Simulation summary

monoclinic HfO2 in P21/c, N at the O position paired with an O-site vacancy (N(O)–V(O)), at O sites with 3 Hf neighbors (average 2.08 Å) and 3 Hf neighbors (average 2.08 Å), spin moment 0 μB in the +3 charge state and 1 μB in the +2 charge state, with the +2 charge state in a metastable structure by HSE06 + one-dimensional multiphonon theory (remark: one charge is never the lowest (negative U); from an extrapolated curve; other routes probably dominate; depends on where the coupling is taken; such values missed their lab check badly, and real capture can be far faster) => electron-capture cross section of the +3 charge state at room temperature, direct multiphonon process 8e-16 cm², electron-capture cross section of the +3 charge state at 150 K, direct multiphonon process 5.3e-16 cm², electron-capture cross section of the +3 charge state at 450 K, direct multiphonon process 1.2e-15 cm², electron capture coefficient C_n at room temperature by direct multiphonon capture, initial charge state +3 7.5e-09 cm³/s, apparent activation energy for thermally activated electron capture, from σ_n(T) near 300 K, capture at charge +3 0.03 eV
ZrHfO4 in Pc, S at the O position (S(O)), polar o-phase, (001) planes stacked Hf/Zr/Hf/Zr, q = +1, spin state S = 1/2, O site with a first shell of 2 Hf + 1 Zr at d_avg = 2.11 Å, local symmetry ~C1 by r2SCAN on HSE06 geometries (remark: this charge is never the stable one) => integrated spin density summed over all Hf sites -0.01 electrons, integrated spin density summed over all O sites 0.40 electrons, integrated spin density summed over all S sites 0.61 electrons, integrated spin density summed over all Zr sites -0.01 electrons
a-In-Zn-O (cation ratio In:Zn = 1:1), O atom (bonded to 3 In and 1 Zn; 3.31 Å from the defect) at an O vacancy holding two H (charge 0; as two H on metals; the missing O was bonded to 2 In and 2 Zn; nearest metals Zn at 2.0 Å, In at 2.1 Å, Zn at 2.5 Å, In at 2.7 Å and In at 3.4 Å) by DFT-r2SCAN (remark: such values missed their lab check; a learned potential made the glass; the structure isn't a minimum in HSE06) => NQCC C_Q for ¹⁷O -2.04 MHz, asymmetry parameter of the nuclear quadrupole interaction 0.78
amorphous multicomponent oxide with In, Ga and Zn cations in a mole ratio of 3:1:1, O atom (bonded to 4 In; 2.84 Å from the defect) at an O vacancy with one H 2.8 Å away (charge -1; as H on metal; the missing O was bonded to 3 In; the metals nearest to the vacant site are In at 1.6 Å, In at 1.8 Å, In at 2.3 Å, In at 3.2 Å and Ga at 3.6 Å) by LAK on r2SCAN geometries (remark: such values missed their lab check; a learned potential made the glass; it may ionize in a larger cell; metals trap two of the electrons, and in HSE06 such forms are almost never as stable as charge +1) => NQCC C_Q for ¹⁷O 2.03 MHz
AlNi in Pm-3m, random substitution of aluminum by argon, 12% of Al sites, equivalent to 6.1 per 100 total lattice sites by r2SCAN on PBEsol geometries (remark: the lattice partly rebuilt itself on relaxing; a cell changed shape, which a film might not allow) => DOS at E_F 0.44 states/(eV atom)
a-In-Zn-O (cation ratio In:Zn = 5:1), O atom (bonded to 3 In; 3.54 Å from the defect) at an O vacancy holding one H (charge +1; as H on metal; the missing O was bonded to 2 In and 2 Zn; nearest metals Zn at 1.9 Å, In at 2.2 Å, In at 2.3 Å, Zn at 2.7 Å and In at 3.8 Å) by LAK on r2SCAN geometries (remark: such values missed their lab check; a learned potential made the glass) => NQCC C_Q for ¹⁷O 2.67 MHz
amorphous In-Ga oxide (In:Ga = 1:5), O atom (bonded to 2 Ga; 2.90 Å from the defect) at an O vacancy holding one H (charge -1; as H on metal; the missing O was bonded to 1 In and 2 Ga; nearest metals Ga at 1.4 Å, Ga at 1.6 Å, In at 2.4 Å, Ga at 2.9 Å and Ga at 3.4 Å) by LAK on r2SCAN geometries (remark: such values missed their lab check; a learned potential made the glass; metals trap two of the electrons, and in HSE06 such forms are almost never as stable as charge +1) => NQCC C_Q for ¹⁷O 3.88 MHz
initially clean α-Al2O3(1-102) surface after adsorption of 4.1 HF molecules per nm², reaction HF(g) → HF(surface, split or whole), surface area of 1.22 nm² per cell by rev-vdW-DF2//r2SCAN+rVV10 (remark: not checked against measurements) => average ΔE of reaction over the coverage range from zero to the present coverage -2.12 eV, mean ΔE_rxn from 1.6 nm⁻² up to this coverage -2.12 eV
4H-SiC in P63mc, B at the Si position paired with Mg at the Si position (B(Si)–Mg(Si)), kk configuration on Si sites, total magnetic moment 1 μ_B for q = -2 and 0 μ_B for q = -3, metastable configuration for q = -3 by HSE06 + one-dimensional multiphonon theory (remark: the pair isn't bound at some charges; such values missed their lab check badly, and real capture can be far faster) => electron-capture cross section of the -2 charge state at room temperature, direct multiphonon process 1.3e-20 cm², electron-capture cross section of the -2 charge state at 150 K, direct multiphonon process 9.3e-22 cm², electron-capture cross section of the -2 charge state at 450 K, direct multiphonon process 5.3e-20 cm², electron capture coefficient C_n at room temperature by direct multiphonon capture, initial charge state -2 2.5e-13 cm³/s, apparent activation energy for thermally activated electron capture, from σ_n(T) near 300 K, capture at charge -2 0.09 eV
single adsorbed molybdenum atom on a pseudomorphic molybdenum double layer supported on Ru(0001) by transition-state theory on RPBE (remark: not checked against measurements; the adatom is partly embedded, or the surface buckles under it; probably depends on the cell's size; the added element's arrangement is assumed; the prefactor is assumed, and may be tenfold off) => single-path hopping rate in the most favourable direction at 25 °C 8.1e+06 s⁻¹, single-path hopping rate in the most favourable direction at 100 °C 1.6e+08 s⁻¹, single-path hopping rate in the most favourable direction at 250 °C 4.8e+09 s⁻¹, single-path hopping rate in the most favourable direction at 400 °C 3.5e+10 s⁻¹
amorphous Ga-Zn oxide (Ga:Zn = 5:1), O atom (bonded to 2 Ga and 1 Zn; 2.75 Å from the defect) at an O vacancy holding two H (charge 0; as two H on metals; the missing O was bonded to 3 Ga; nearest metals Ga at 1.7 Å, Ga at 1.9 Å, Ga at 2.0 Å, Ga at 3.2 Å and Zn at 3.2 Å) by HSE06 on r2SCAN geometries (remark: such values missed their lab check; a learned potential made the glass; includes a lasting rearrangement of the glass) => NQCC C_Q for ¹⁷O -5.62 MHz
bare m-ZrO2(-111) surface, C atom (in C4H9S; bonded to 2 H, C and S) of reacted BuSH (split into C4H9S (on Zr) and H (on O)), areal coverage of 0.75 per square nanometer by r2SCAN ΔSCF on r2SCAN+rVV10 geometries (remark: not checked against measurements; other products may be lower) => core-level C 1s binding-energy shift (relative to C bonded to 2 H, C and S in gaseous BuSH) -1.34 eV, initial-state part of the C 1s shift (relative to C bonded to 2 H, C and S in gaseous BuSH) 0.11 eV, final-state (screening) part of the C 1s shift (relative to C bonded to 2 H, C and S in gaseous BuSH) -1.45 eV
H-free a-SiO_xC_y with 9 at.% C (cell composition Si42C10O64), reaction Si-C + HBr → Si-Br + H-C of one molecule with one Si-C bond, minimum over the sampled bonds of this type by PBE0-D3(BJ) on r2SCAN+rVV10 geometries (remark: the same calculation in r2SCAN+rVV10 missed its lab check on reaction energies; the glass is a bond-switching model) => energy change on reaction, starting from the free gas and the gas-free glass (negative when favoured) -2.35 eV
low-density amorphous InGaZnO4 (4.75 g/cm³), Ga atom (bonded to 4 O; 3.48 Å from the defect) at an O vacancy holding two H (charge 0; as two H on metals; the missing O was bonded to 2 In, 1 Ga and 1 Zn; nearest metals In at 2.0 Å, Ga at 2.3 Å, Zn at 2.6 Å, In at 2.6 Å and Zn at 3.5 Å) by HSE06 on r2SCAN geometries (remark: such values missed their lab check; a learned potential made the glass; includes a lasting rearrangement of the glass) => C_Q(⁷¹Ga) -27.6 MHz
slab model of the monoclinic ZrO2 (001) surface (P21/c, free-standing, 6 cation layers), 2×1 in-plane supercell, bare slab, 1 Sr replacing Zr plus 1 O vacancy in a 54 Å² cell, dopants in the film's middle layers by r2SCAN+rVV10 (remark: not checked against measurements; the doped film is only metastable) => mean change on doping in the bond vectors of cation layer 1, counted from the surface, mean of both faces 0.15 angstrom, mean change on doping in the bond vectors of cation layer 2, counted from the surface, mean of both faces 0.29 angstrom, mean change on doping in the bond vectors of cation layer 3, counted from the surface, mean of both faces 0.48 angstrom
the gas-phase ligand exchange NbCp(CO)4 + AlH3 → NbH(CO)4 + AlH2Cp by ωB97M-V//ωB97X-D3(BJ) => Eckart tunneling correction factor for the highest transition state at 100 °C 1, Eckart tunneling correction factor for the highest transition state at 200 °C 1, Eckart tunneling correction factor for the highest transition state at 300 °C 1, Eckart tunneling correction factor for the highest transition state at 400 °C 1